Calculated properties

With r²SCAN+U, we obtain for Cs4MoF7 [C2/m] an energy above the hull (EAH) of 41 meV per atom and a theoretical density of 4.12 g/cm3.